{"compound": "FE o-phase HfO₂ (Pca2_1) containing clusters of adjacent substitutional Al atoms (12.5% of cations) and compensating O vacancies (3.12% of O sites)", "system": "no applied stress or strain, modeled with a Hf₂₈Al₄O₆₂ cell", "method": "DFT (r2SCAN)", "direction-averaged clamped-strain static permittivity": 20.5, "εaa(0) at fixed strain, a being the long axis": 17.8, "b-axis static k value at fixed strain": 21.9, "εcc(0) at fixed strain, c being the polar axis": 21.8}
{"compound": "polar orthorhombic (Pca21) ZrO2 with Y on 6.25% of the cation sites and compensating vacancies on 1.56% of the O sites", "system": "(001) film at +3% biaxial strain, one quasi-random Zr30Y2O63 cell", "method": "DFT (LDA)", "remark": "not checked against measurements", "direction-averaged clamped-strain static permittivity": 28.1, "film k value (static, out-of-plane, fixed strain)": 29.4, "⟨ε∞⟩": 5.40, "εaa(0) at fixed strain, a being the long axis": 23.1, "b-axis static k value at fixed strain": 32.0, "εcc(0) at fixed strain, c being the polar axis": 29.4}
{"compound": "TiO₂ in the rutile structure with Ti partially replaced by Ga and Ta (2 and 2, respectively, in 8 formula units)", "system": "single-domain Cm phase, lowest-energy configuration sampled, clamped at its stress-free lattice, 0 K, parent rutile axes ordered a ≤ b", "method": "DFT (PBEsol)", "remark": "the same calculation in r2SCAN+rVV10 missed its lab check; a very soft mode makes the permittivity uncertain along one axis; functionals disagree on whether it's polar; the cell is polar, so this may be a frozen ferroelectric's response; undoped rutile TiO2 comes out much too soft", "average static dielectric constant": 176, "static dielectric tensor component εaa": 225, "static dielectric constant along b": 225, "static permittivity εc": 77.1}
{"compound": "monoclinic (P21/c) HfO2 with Sr on 3.12% of the cation sites and compensating vacancies on 1.56% of the O sites", "system": "stress-free, one quasi-random Hf31SrO63 cell", "method": "DFT (PBEsol)", "direction-averaged clamped-strain static permittivity": 18.4, "lowest principal low-frequency permittivity at constant strain, electronic plus ionic": 15.3, "median principal value of the static relative permittivity tensor, constant strain": 19.2, "largest principal static dielectric constant at fixed strain": 20.6}
{"compound": "anatase TiO₂/HfO₂ (001) superlattice", "system": "2 and 2 cation planes in turn, stress-free, space group P21/m, the ideal anatase cell's axes a ≤ b, single domain at 0 K and fixed strain", "method": "DFT (PBEsol)", "remark": "the same calculation in r2SCAN+rVV10 missed its lab check", "average static dielectric constant": 30.7, "out-of-plane static dielectric constant": 17.3, "static dielectric tensor component εaa": 52.0, "static dielectric constant along b": 22.5, "static permittivity εc": 17.5}
{"compound": "perovskite-type SrTiO₃ with 2 Ta on the Ti sublattice and 1 vacancy on the Sr sublattice per 4 formula units", "system": "lowest-energy config. found, stress = 0, SG C2, pseudocubic a ≤ b ≤ c, single domain, 0 K, const. strain", "method": "DFT (LDA)", "remark": "the same calculation in r2SCAN+rVV10 missed its lab check; a very soft mode makes the permittivity uncertain along one axis; the cell is polar, so this may be a frozen ferroelectric's response; omits the quantum motion that keeps real SrTiO3 non-polar", "average static dielectric constant": 189, "static dielectric tensor component εaa": 239, "static dielectric constant along b": 188, "static permittivity εc": 139}
{"compound": "Al,Sc-codoped m-ZrO₂ (P21/c), 3.12% Al and 3.12% Sc per cation site, compensating V_O on 1.56% of O sites", "system": "0 GPa, Zr₃₀AlScO₆₃ quasirandom supercell, single configuration", "method": "DFT (LDA)", "direction-averaged clamped-strain static permittivity": 19.4, "lowest principal low-frequency permittivity at constant strain, electronic plus ionic": 16.2, "median principal value of the static relative permittivity tensor, constant strain": 20.3, "largest principal static dielectric constant at fixed strain": 21.6}
{"compound": "monoclinic (P21/c) Hf0.5Zr0.5O2 with Sr on 6.25% of the cation sites and compensating vacancies on 3.12% of the O sites", "system": "stress-free, one quasi-random Hf15Zr15Sr2O62 cell", "method": "DFT (PBEsol)", "direction-averaged clamped-strain static permittivity": 19.5, "lowest principal low-frequency permittivity at constant strain, electronic plus ionic": 16.3, "median principal value of the static relative permittivity tensor, constant strain": 20.7, "largest principal static dielectric constant at fixed strain": 21.5}
{"compound": "Sr₂ZrO₄ in the Ruddlesden-Popper structure", "system": "single-domain P42/ncm phase at 0 K, (001) thin film with +2% in-plane biaxial strain, axes as in the undistorted RP cell, a ≤ b, strain held fixed", "method": "DFT (LDA)", "remark": "not checked against measurements", "average static dielectric constant": 23.5, "static dielectric constant εs normal to the film plane": 13.4, "static dielectric tensor component εaa": 28.5, "static dielectric constant along b": 28.5, "static permittivity εc": 13.4}
{"compound": "tetragonal (P42/nmc) ZrO2 with Ga on 12.5% of the cation sites and compensating vacancies on 3.12% of the O sites", "system": "clamped to the polar phase's (111) plane at -2% biaxial strain, in its own lowest orientation, one quasi-random Zr28Ga4O62 cell", "method": "r2SCAN+rVV10", "remark": "this method missed its lab check; the tetragonal cell is distorted, and is tetragonal only on average", "direction-averaged clamped-strain static permittivity": 26.7, "static permittivity normal to the film at fixed strain, with its fourfold axis at about 55° to the film's normal": 25.8, "lowest principal low-frequency permittivity at constant strain, electronic plus ionic": 23.1, "median principal value of the static relative permittivity tensor, constant strain": 26.5, "largest principal static dielectric constant at fixed strain": 30.6}
{"compound": "HfO₂ (polar orthorhombic Pca2₁) doped with Sr on 3.12% of the cation sublattice and charge-balanced by vacancies on 1.56% of O sites", "system": "(111) film, biaxial strain ε = +1%, one quasi-random cation arrangement in a Hf₃₁SrO₆₃ cell", "method": "DFT (PBEsol)", "remark": "not checked against measurements", "direction-averaged clamped-strain static permittivity": 23.4, "film k value (static, out-of-plane, fixed strain)": 22.8, "⟨ε∞⟩": 5.07, "εaa(0) at fixed strain, a being the long axis": 20.9, "b-axis static k value at fixed strain": 25.2, "εcc(0) at fixed strain, c being the polar axis": 24.0}
{"compound": "Ti-doped monoclinic HfO₂ (P21/c) with 6.25% of cation sites substituted", "system": "epitaxially strained to the (001) plane of the polar phase at -3% biaxial strain, in its own lowest-energy orientation, single Hf₃₀Ti₂O₆₄ SQS", "method": "r2SCAN+rVV10", "remark": "not checked against measurements", "direction-averaged clamped-strain static permittivity": 17.4, "clamped out-of-plane static dielectric constant with the long axis normal to the film and the 2-fold axis in-plane": 14.9, "⟨ε∞⟩": 4.76, "lowest principal low-frequency permittivity at constant strain, electronic plus ionic": 14.4, "median principal value of the static relative permittivity tensor, constant strain": 18.3, "largest principal static dielectric constant at fixed strain": 19.4}
{"compound": "Ti-doped monoclinic HfO₂ (P21/c) with 12.5% of cation sites substituted", "system": "epitaxially strained to the (111) plane of the polar phase at +2% biaxial strain, in its own lowest-energy orientation, single Hf₂₈Ti₄O₆₄ SQS", "method": "DFT (r2SCAN)", "remark": "not checked against measurements", "direction-averaged clamped-strain static permittivity": 21.9, "clamped static out-of-plane κ for a long axis about 55° and a 2-fold axis about 55° to the film normal, the normal lying in the obtuse angle": 23.5, "⟨ε∞⟩": 4.96, "lowest principal low-frequency permittivity at constant strain, electronic plus ionic": 16.6, "median principal value of the static relative permittivity tensor, constant strain": 24.1, "largest principal static dielectric constant at fixed strain": 25.0}
{"compound": "monoclinic (P21/c) Hf0.5Zr0.5O2 with La on 3.12% of the cation sites, Ga on 3.12% of the cation sites and compensating vacancies on 1.56% of the O sites", "system": "stress-free, one quasi-random Hf15Zr15LaGaO63 cell", "method": "hybrid DFT (HSE06)", "direction-averaged clamped-strain static permittivity": 18.9, "lowest principal low-frequency permittivity at constant strain, electronic plus ionic": 16.3, "median principal value of the static relative permittivity tensor, constant strain": 19.7, "largest principal static dielectric constant at fixed strain": 20.7}
{"compound": "perovskite-type SrTiO₃ in which zirconium replaces 1 of the titanium atoms in 4 formula units", "system": "epitaxial (110) film, 0% misfit strain, single-domain P1 phase, pseudocubic frame with a ≤ b, at 0 K and constant strain", "method": "r2SCAN+rVV10 with PBEsol's Born charges and ε∞", "remark": "this method missed its lab check; for one orientation of the dopants; the cell is polar, so this may be a frozen ferroelectric's response; omits the quantum motion that keeps real SrTiO3 non-polar", "average static dielectric constant": 80.8, "static dielectric constant εs normal to the film plane": 82.3, "static dielectric tensor component εaa": 90.8, "static dielectric constant along b": 97.7, "static permittivity εc": 53.7}
{"compound": "P42/nmc-phase Hf₀.₅Zr₀.₅O₂ whose cation sites are 12.5% Gd and whose O sites are 3.12% vacant, the vacancies compensating the dopant", "system": "epitaxially strained to the (001) plane of the polar phase at 0% biaxial strain, in its own lowest-energy orientation, single Hf₁₄Zr₁₄Gd₄O₆₂ SQS", "method": "r2SCAN+rVV10", "remark": "this method missed its lab check; the tetragonal cell is distorted, and is tetragonal only on average", "direction-averaged clamped-strain static permittivity": 31.3, "static κ normal to the film at fixed strain, in-plane fourfold axis": 30.9, "lowest principal low-frequency permittivity at constant strain, electronic plus ionic": 26.7, "median principal value of the static relative permittivity tensor, constant strain": 30.3, "largest principal static dielectric constant at fixed strain": 36.9}
{"compound": "monoclinic P21/c Hf₀.₅Zr₀.₅O₂ with 6.25% cation-site Ga doping and 1.56% of O sites vacant for charge compensation", "system": "0 GPa, Hf₁₅Zr₁₅Ga₂O₆₃ quasirandom supercell, single configuration", "method": "hybrid DFT (HSE06)", "direction-averaged clamped-strain static permittivity": 17.9, "lowest principal low-frequency permittivity at constant strain, electronic plus ionic": 15.4, "median principal value of the static relative permittivity tensor, constant strain": 18.4, "largest principal static dielectric constant at fixed strain": 20.0}
{"compound": "tetragonal (P42/nmc) HfO2 with Lu on 6.25% of the cation sites and Nb on 6.25% of the cation sites", "system": "stress-free, one quasi-random Hf28Lu2Nb2O64 cell", "method": "DFT (r2SCAN)", "remark": "the same calculation in r2SCAN+rVV10 missed its lab check; the tetragonal cell is distorted, and is tetragonal only on average; the cell is held, and may deform if free; functionals disagree widely", "direction-averaged clamped-strain static permittivity": 67.5, "lowest principal low-frequency permittivity at constant strain, electronic plus ionic": 21.3, "median principal value of the static relative permittivity tensor, constant strain": 52.6, "largest principal static dielectric constant at fixed strain": 128.7}
{"compound": "rutile TiO2 with 2 Sc for Ti and 2 Ta for Ti in 8 formula units", "system": "lowest arrangement found, stress-free, space group Imma, the ideal rutile cell's axes a ≤ b, single domain at 0 K and fixed strain", "method": "r2SCAN+rVV10 with PBEsol's Born charges and ε∞", "remark": "this method missed its lab check; a very soft mode makes the permittivity uncertain along one axis; functionals disagree on whether it's polar; undoped rutile TiO2 comes out much too soft", "average static dielectric constant": 480, "static dielectric tensor component εaa": 51.3, "static dielectric constant along b": 51.3, "static permittivity εc": 1340}
{"compound": "HfO₂ (polar orthorhombic Pca2₁) doped with Mg on 6.25% of the cation sublattice and charge-balanced by vacancies on 3.12% of O sites", "system": "0 GPa, Hf₃₀Mg₂O₆₂ quasirandom supercell, single configuration", "method": "DFT (r2SCAN)", "direction-averaged clamped-strain static permittivity": 21.1, "εaa(0) at fixed strain, a being the long axis": 18.6, "b-axis static k value at fixed strain": 22.1, "εcc(0) at fixed strain, c being the polar axis": 22.6}
{"compound": "O-deficient Sn-doped monoclinic HfO₂ (P21/c), 3.12% of cations replaced by Sn and 1.56% of O sites vacant without charge compensation", "system": "0 GPa, Hf₃₁SnO₆₃ quasirandom supercell, single configuration", "method": "r2SCAN+rVV10", "remark": "not checked against measurements", "direction-averaged clamped-strain static permittivity": 18.1, "⟨ε∞⟩": 4.70, "lowest principal low-frequency permittivity at constant strain, electronic plus ionic": 14.9, "median principal value of the static relative permittivity tensor, constant strain": 19.0, "largest principal static dielectric constant at fixed strain": 20.4}
{"compound": "Pca2₁ Hf₀.₅Zr₀.₅O₂", "system": "(011) film, biaxial strain ε = 0%, one quasi-random cation arrangement in a Hf₁₆Zr₁₆O₆₄ cell", "method": "DFT (r2SCAN)", "remark": "not checked against measurements", "direction-averaged clamped-strain static permittivity": 23.6, "film k value (static, out-of-plane, fixed strain)": 25.2, "⟨ε∞⟩": 4.88, "εaa(0) at fixed strain, a being the long axis": 20.5, "b-axis static k value at fixed strain": 25.8, "εcc(0) at fixed strain, c being the polar axis": 24.6}
{"compound": "polar orthorhombic (Pca21) HfO2 with uncompensated vacancies on 1.56% of the O sites", "system": "(001) film at 0% biaxial strain, Hf32O63 cell", "method": "DFT (LDA)", "remark": "not checked against measurements", "direction-averaged clamped-strain static permittivity": 21.2, "film k value (static, out-of-plane, fixed strain)": 20.9, "⟨ε∞⟩": 5.36, "εaa(0) at fixed strain, a being the long axis": 19.1, "b-axis static k value at fixed strain": 23.5, "εcc(0) at fixed strain, c being the polar axis": 20.9}
{"compound": "monoclinic P21/c ZrO₂ with 6.25% cation-site Sr doping and 3.12% of O sites vacant for charge compensation", "system": "epitaxially strained to the (001) plane of the polar phase at 0% biaxial strain, in its own lowest-energy orientation, single Zr₃₀Sr₂O₆₂ SQS", "method": "DFT (LDA)", "remark": "not checked against measurements", "direction-averaged clamped-strain static permittivity": 19.4, "clamped out-of-plane static dielectric constant with the long axis normal to the film and the 2-fold axis in-plane": 16.5, "⟨ε∞⟩": 5.19, "lowest principal low-frequency permittivity at constant strain, electronic plus ionic": 16.4, "median principal value of the static relative permittivity tensor, constant strain": 20.6, "largest principal static dielectric constant at fixed strain": 21.3}